Computed values

an O vacancy with added Se near the interface of amorphous SiO2 on amorphous InGaZnO4 (model 2) (0.5 Å into the amorphous InGaZnO4 from interface 1) was studied in hybrid DFT (HSE06) (remark: one site in one model; a metastable level; the glass itself may hold the carrier; includes a wider rearrangement of the stack; this method missed its lab check), where its ε(+2/+1) − E_VBM, a-InGaZnO4 equals 2.15 eV.